{"compound": "first intermediate in the aqueous cleavage of the Si-O bond of SiF3-OZr(OH)3 (a cluster model of a silicate of Zr) by HF", "system": "3 further explicit waters, etchant at 1 mol/L, associative path; at this point: adduct", "method": "ωB97M-V/SMD//B3LYP-D4", "Si-O Wiberg bond order (bond to the leaving group)": 0.76, "intrinsic atomic orbital charge on the central Si [e]": 2.03, "intrinsic atomic orbital charge on the leaving O [e]": -0.94}
{"compound": "sixth transition state in the aqueous cleavage of the Si-O bond of SiF3-OAl(OH)3⁻ (a cluster model of a silicate of Al) by water", "system": "3 further explicit waters, in pure water, associative path; at this point: Si-O breaks", "method": "ωB97M-V/SMD//B3LYP-D4", "Si-O Wiberg bond order (bond to the leaving group)": 0.11, "intrinsic atomic orbital charge on the central Si [e]": 1.98, "intrinsic atomic orbital charge on the leaving O [e]": -0.94}
{"compound": "fourth transition state in the aqueous cleavage of the Si-O bond of Si(CF3)(OH)2-OSiH3 (a cluster model of a low-k film or a silane's monolayer) by water", "system": "3 further explicit waters, in pure water, associative path; at this point: Si-O breaks", "method": "ωB97M-V/SMD//B3LYP-D4", "Si-O Wiberg bond order (bond to the leaving group)": 0.19, "intrinsic atomic orbital charge on the central Si [e]": 1.75, "intrinsic atomic orbital charge on the leaving O [e]": -0.87}
{"compound": "fourth intermediate in the aqueous cleavage of the Si-N bond of Si(NHSiH3)(NH2)2-NH2 (a cluster model of silicon nitride) by H3PO4", "system": "3 further explicit waters, etchant at 1 mol/L, associative path; at this point: adduct", "method": "ωB97M-V/SMD//B3LYP-D4", "Si-O Wiberg bond order (new bond)": 0.79}
{"compound": "the second intermediate in the aqueous cleavage of the Si-O bond of Si(OH)3-OB(OH)2 (a cluster model of borosilicate glass) by HF with HCl", "system": "3 further explicit waters, etchant at 1 mol/L, its parts already together, associative path; at this point: adduct", "method": "ωB97M-V/SMD//B3LYP-D4", "Si-O Wiberg bond order (bond to the leaving group)": 0.34, "intrinsic atomic orbital charge on the central Si [e]": 1.95, "intrinsic atomic orbital charge on the leaving O [e]": -0.71, "Si-F Wiberg bond order (new bond)": 0.54}
{"compound": "third intermediate in the aqueous cleavage of the Si-O bond of Si(OH)F2-OSiH3 (a cluster model of SiO2) by acid hydrolysis with H3O⁺", "system": "4 further explicit waters, etchant at 1 mol/L, associative path; at this point: adduct", "method": "ωB97M-V/SMD//B3LYP-D4", "Si-O Wiberg bond order (bond to the leaving group)": 0.41, "intrinsic atomic orbital charge on the central Si [e]": 1.99, "intrinsic atomic orbital charge on the leaving O [e]": -0.85}
{"compound": "second transition state in the aqueous cleavage of the Si-O bond of Si(OH)F2-OH by water (helped by H3PO4)", "system": "3 further explicit waters, etchant at 1 mol/L, associative path; at this point: H transfer", "method": "ωB97M-V/SMD//B3LYP-D4", "Si-O Wiberg bond order (bond to the leaving group)": 0.68, "intrinsic atomic orbital charge on the central Si [e]": 1.98, "intrinsic atomic orbital charge on the leaving O [e]": -0.88}
{"compound": "first transition state in the aqueous cleavage of the Si-O bond of Si(OH)-O at a corner of the cube Si8O12, whose other corners bear H (a cluster model of SiO2) by water (helped by H3PO4)", "system": "3 further explicit waters, etchant at 1 mol/L, associative path; at this point: Si-O forms and 2 H transfers", "method": "ωB97M-V/SMD//B3LYP-D4", "Si-O Wiberg bond order (bond to the leaving group)": 0.52, "intrinsic atomic orbital charge on the central Si [e]": 1.87, "intrinsic atomic orbital charge on the leaving O [e]": -1.00, "Si-O Wiberg bond order (forming bond)": 0.49}
{"compound": "the third transition state in the aqueous cleavage of the Si-O bond of SiF3-OAl(OH)3⁻ (a cluster model of a silicate of Al) by HF", "system": "3 further explicit waters, etchant at 1 mol/L, associative path; at this point: Si-O forms", "method": "ωB97M-V/SMD//B3LYP-D4", "Si-O Wiberg bond order (bond to the leaving group)": 0.57, "intrinsic atomic orbital charge on the central Si [e]": 2.06, "intrinsic atomic orbital charge on the leaving O [e]": -0.88, "Si-O Wiberg bond order (forming bond)": 0.06}
{"compound": "initial intermediate of water attack on the Si-O bond in Si(OSiH3)F2-OSiH3, a cluster model for SiO2, in aqueous solution", "system": "4 further explicit waters, in pure water, associative path; at this point: adduct", "method": "ωB97M-V/SMD//B3LYP-D4", "Si-O Wiberg bond order (bond to the leaving group)": 0.71, "intrinsic atomic orbital charge on the central Si [e]": 1.97, "intrinsic atomic orbital charge on the leaving O [e]": -1.02}
{"compound": "second intermediate in the aqueous cleavage of the Si-O bond of Si(OH)3-OAs(OH)2 (a cluster model of arsenic-doped oxide) by HF with H3PO4", "system": "3 further explicit waters, etchant at 1 mol/L, its parts already together, associative path; at this point: adduct", "method": "ωB97M-V/SMD//B3LYP-D4", "Si-O Wiberg bond order (bond to the leaving group)": 0.42, "intrinsic atomic orbital charge on the central Si [e]": 1.92, "intrinsic atomic orbital charge on the leaving O [e]": -0.78, "Si-F Wiberg bond order (new bond)": 0.51}
{"compound": "INT3 of Si-O bond cleavage in the SiF3-OSi(OH)3 cluster model of SiO2 by HF in aqueous solution", "system": "6 further explicit waters, etchant at 1 mol/L, associative path; at this point: adduct", "method": "ωB97M-V/SMD//B3LYP-D4", "Si-O Wiberg bond order (bond to the leaving group)": 0.39, "intrinsic atomic orbital charge on the central Si [e]": 1.99, "intrinsic atomic orbital charge on the leaving O [e]": -0.86}
{"compound": "third transition state in the aqueous cleavage of the Si-O bond of Si-OH at a corner of the cage Si4O6, whose other corners bear H (a cluster model of SiO2) by HF", "system": "3 further explicit waters, etchant at 1 mol/L, associative path; at this point: Si-O breaks", "method": "ωB97M-V/SMD//B3LYP-D4", "Si-O Wiberg bond order (bond to the leaving group)": 0.13, "intrinsic atomic orbital charge on the central Si [e]": 1.97, "intrinsic atomic orbital charge on the leaving O [e]": -0.73}
{"compound": "TS2 of the aqueous Si(OSiH3)(OH)2-OH + H2O reaction assisted by H3PO4 (Si–O cleavage, cluster model of SiO2)", "system": "3 further explicit waters, etchant at 1 mol/L, associative path; at this point: Si-O breaks and 2 H transfers", "method": "ωB97M-V/SMD//B3LYP-D4", "Si-O Wiberg bond order (bond to the leaving group)": 0.36, "intrinsic atomic orbital charge on the central Si [e]": 1.89, "intrinsic atomic orbital charge on the leaving O [e]": -0.69}
{"compound": "second intermediate in the aqueous cleavage of the Si-O bond of Si(OH)3-OSi(CH3)3 (a cluster model of a silylated oxide or low-k film) by water", "system": "3 further explicit waters, in pure water, associative path; at this point: adduct", "method": "ωB97M-V/SMD//B3LYP-D4", "Si-O Wiberg bond order (bond to the leaving group)": 0.34, "intrinsic atomic orbital charge on the central Si [e]": 1.88, "intrinsic atomic orbital charge on the leaving O [e]": -0.82}
{"compound": "first intermediate on the H3O⁺ acid-hydrolysis route for aqueous cleavage of the Si–O bond of SiF3–OSi(OH)3 (cluster model of SiO2)", "system": "4 further explicit waters, etchant at 1 mol/L, associative path; at this point: adduct", "method": "ωB97M-V/SMD//B3LYP-D4", "Si-O Wiberg bond order (bond to the leaving group)": 0.68, "intrinsic atomic orbital charge on the central Si [e]": 2.05, "intrinsic atomic orbital charge on the leaving O [e]": -1.03}
{"compound": "second intermediate in the aqueous cleavage of the Si-O bond of Si(OH)3-OH by acid hydrolysis with H3O⁺", "system": "6 further explicit waters, etchant at 1 mol/L, associative path; at this point: adduct", "method": "ωB97M-V/SMD//B3LYP-D4", "Si-O Wiberg bond order (bond to the leaving group)": 0.35, "intrinsic atomic orbital charge on the central Si [e]": 1.89, "intrinsic atomic orbital charge on the leaving O [e]": -0.69}
{"compound": "the third transition state in the aqueous cleavage of the Si-O bond of SiF3-OSn(OH)3 (a cluster model of a silicate of Sn) by HF with H3O⁺", "system": "3 further explicit waters, etchant at 1 mol/L, its parts already together, associative path; at this point: Si-O forms", "method": "ωB97M-V/SMD//B3LYP-D4", "Si-O Wiberg bond order (bond to the leaving group)": 0.57, "intrinsic atomic orbital charge on the central Si [e]": 2.06, "intrinsic atomic orbital charge on the leaving O [e]": -0.82, "Si-O Wiberg bond order (forming bond)": 0.03}
{"compound": "SiF3-OSi(OH)3 cluster model of SiO2 at the first transition state of silicon–oxygen bond scission by OH⁻ in water", "system": "2 further explicit waters, etchant at 1 mol/L, associative path; at this point: Si-O forms and H transfer", "method": "ωB97M-V/SMD//B3LYP-D4", "Si-O Wiberg bond order (bond to the leaving group)": 0.81, "intrinsic atomic orbital charge on the central Si [e]": 2.08, "intrinsic atomic orbital charge on the leaving O [e]": -1.03, "Si-O Wiberg bond order (forming bond)": 0.17}
{"compound": "the first transition state in the aqueous cleavage of the Si-O bond of Si(OSi(OH)3)F2-OSi(OH)3 (a cluster model of SiO2) by acid hydrolysis with H3O⁺", "system": "3 further explicit waters, etchant at 1 mol/L, associative path; at this point: Si-O forms", "method": "ωB97M-V/SMD//B3LYP-D4", "Si-O Wiberg bond order (bond to the leaving group)": 0.72, "intrinsic atomic orbital charge on the central Si [e]": 2.04, "intrinsic atomic orbital charge on the leaving O [e]": -1.01, "Si-O Wiberg bond order (forming bond)": 0.21}
{"compound": "first transition state in the aqueous cleavage of the Si-O bond of Si(OH)3-OTi(OH)3 (a cluster model of a silicate of Ti) by OH⁻", "system": "3 further explicit waters, etchant at 1 mol/L, associative path; at this point: Si-O forms and H transfer", "method": "ωB97M-V/SMD//B3LYP-D4", "Si-O Wiberg bond order (bond to the leaving group)": 0.69, "intrinsic atomic orbital charge on the central Si [e]": 1.87, "intrinsic atomic orbital charge on the leaving O [e]": -0.89, "Si-O Wiberg bond order (forming bond)": 0.40}
{"compound": "first intermediate in the aqueous cleavage of the Si-O bond of Si(OH)3-OH by HF2⁻", "system": "4 further explicit waters, etchant at 1 mol/L, associative path; at this point: adduct", "method": "ωB97M-V/SMD//B3LYP-D4", "Si-O Wiberg bond order (bond to the leaving group)": 0.70, "intrinsic atomic orbital charge on the central Si [e]": 1.91, "intrinsic atomic orbital charge on the leaving O [e]": -0.93, "Si-F Wiberg bond order (new bond)": 0.47}
{"compound": "second transition state for cleavage of the Si–O bond in the SiO2 cluster model Si(OH)2F-OSi(OH)3 by HF2⁻ in water", "system": "4 further explicit waters, etchant at 1 mol/L, associative path; at this point: Si-O breaks and H transfer", "method": "ωB97M-V/SMD//B3LYP-D4", "remark": "the vibrations don't confirm a saddle", "Si-O Wiberg bond order (bond to the leaving group)": 0.08, "intrinsic atomic orbital charge on the central Si [e]": 2.04, "intrinsic atomic orbital charge on the leaving O [e]": -0.92}
{"compound": "third transition state in the aqueous cleavage of the Si-O bond of SiF3-OHf(OH)3 (a cluster model of a silicate of Hf) by HF", "system": "3 further explicit waters, etchant at 1 mol/L, associative path; at this point: Si-O forms", "method": "ωB97M-V/SMD//B3LYP-D4", "Si-O Wiberg bond order (bond to the leaving group)": 0.59, "intrinsic atomic orbital charge on the central Si [e]": 2.05, "intrinsic atomic orbital charge on the leaving O [e]": -0.83, "Si-O Wiberg bond order (forming bond)": 0.06}
{"compound": "the intermediate in the aqueous cleavage of the Si-O bond of Si(OH)3-OPO(OH)2 (a cluster model of phosphosilicate glass) by two HF", "system": "3 further explicit waters, etchant at 1 mol/L, its parts already together, associative path; at this point: adduct", "method": "ωB97M-V/SMD//B3LYP-D4", "Si-O Wiberg bond order (bond to the leaving group)": 0.48, "intrinsic atomic orbital charge on the central Si [e]": 1.93, "intrinsic atomic orbital charge on the leaving O [e]": -0.98, "Si-F Wiberg bond order (new bond)": 0.52}
{"compound": "second transition state in the aqueous cleavage of the Si-O bond of Si(C6H5)(OH)2-OSiH3 (a cluster model of a low-k film or a silane's monolayer) by H3PO4", "system": "3 further explicit waters, etchant at 1 mol/L, associative path; at this point: H transfer", "method": "ωB97M-V/SMD//B3LYP-D4", "Si-O Wiberg bond order (bond to the leaving group)": 0.45, "intrinsic atomic orbital charge on the central Si [e]": 1.77, "intrinsic atomic orbital charge on the leaving O [e]": -0.93}
{"compound": "the fourth transition state in the aqueous cleavage of the Si-O bond of Si(NH2)3-OSiH3 (a cluster model of silicon oxynitride) by H3PO4 with H3O⁺", "system": "3 further explicit waters, etchant at 1 mol/L, its parts already together, associative path; at this point: Si-O breaks and H transfer", "method": "ωB97M-V/SMD//B3LYP-D4", "Si-O Wiberg bond order (bond to the leaving group)": 0.14, "intrinsic atomic orbital charge on the central Si [e]": 1.80, "intrinsic atomic orbital charge on the leaving O [e]": -0.88}
{"compound": "second intermediate in the aqueous cleavage of the Si-O bond of SiF3-OSiH3 (a cluster model of SiO2) by NH2OH (by its O)", "system": "3 further explicit waters, etchant at 1 mol/L, associative path; at this point: adduct", "method": "ωB97M-V/SMD//B3LYP-D4", "Si-O Wiberg bond order (bond to the leaving group)": 0.67, "intrinsic atomic orbital charge on the central Si [e]": 2.00, "intrinsic atomic orbital charge on the leaving O [e]": -1.01}
{"compound": "third transition state in the aqueous cleavage of the Si-O bond of SiF3-OAl(OH)2(H2O) (a cluster model of a silicate of Al) by acid hydrolysis with H3O⁺", "system": "3 further explicit waters, etchant at 1 mol/L, associative path; at this point: Si-O breaks and H transfer", "method": "ωB97M-V/SMD//B3LYP-D4", "Si-O Wiberg bond order (bond to the leaving group)": 0.07, "intrinsic atomic orbital charge on the central Si [e]": 2.08, "intrinsic atomic orbital charge on the leaving O [e]": -0.98}
{"compound": "second transition state in the aqueous cleavage of the Si-O bond of Si(OSiH3)2(OH)-OH (a cluster model of SiO2) by HF with HCl", "system": "3 further explicit waters, etchant at 1 mol/L, its parts already together, associative path; at this point: Si-O breaks", "method": "ωB97M-V/SMD//B3LYP-D4", "Si-O Wiberg bond order (bond to the leaving group)": 0.20, "intrinsic atomic orbital charge on the central Si [e]": 1.97, "intrinsic atomic orbital charge on the leaving O [e]": -0.74}
{"compound": "fourth transition state in the aqueous cleavage of the Si-O bond of SiF3-OTi(OH)3 (a cluster model of a silicate of Ti) by F⁻", "system": "3 further explicit waters, etchant at 1 mol/L, associative path; at this point: Si-O breaks", "method": "ωB97M-V/SMD//B3LYP-D4", "Si-O Wiberg bond order (bond to the leaving group)": 0.10, "intrinsic atomic orbital charge on the central Si [e]": 2.02, "intrinsic atomic orbital charge on the leaving O [e]": -0.71}
{"compound": "first transition state in the aqueous cleavage of the Si-O bond of SiH2(SiH3)-OH (a cluster model of silicon) by OH⁻", "system": "3 further explicit waters, etchant at 1 mol/L, associative path; at this point: Si-O forms", "method": "ωB97M-V/SMD//B3LYP-D4", "Si-O Wiberg bond order (bond to the leaving group)": 0.76, "intrinsic atomic orbital charge on the central Si [e]": 0.88, "intrinsic atomic orbital charge on the leaving O [e]": -0.93, "Si-O Wiberg bond order (forming bond)": 0.10}